Q: What does r2SCAN give for aluminum orthoborate (AlBO3) (space group C2/c)?
A: The ρ_calc is 2.68 g cm⁻³, the E_hull (compound itself excluded from the hull) is 87 meV/atom and the cohesive energy of the solid is 6.53 eV atom⁻¹.

Q: What does PBEsol give for MgZr2N3 (space group C2/c)?
A: The ρ_calc is 6.05 g cm⁻³, the E_hull (compound itself excluded from the hull) is 16 meV/atom and the total density of states (TDOS) at EF is 0.21 per eV per atom.

Task: estimate the r²SCAN+rVV10 result for Cd2ZnTe3 (space group P42/mmc).
Answer: ρ_calc 4.59 g cm⁻³, E_hull (compound itself excluded from the hull) 179 meV/atom and cohesive energy of the solid 2.32 eV atom⁻¹

Task: estimate the r2SCAN result for ZrTi2 (space group P6/mmm).
Answer: ρ_calc 5.27 g cm⁻³, E_hull (compound itself excluded from the hull) 32 meV/atom, cohesive energy of the solid 4.97 eV atom⁻¹ and total density of states (TDOS) at EF 0.80 per eV per atom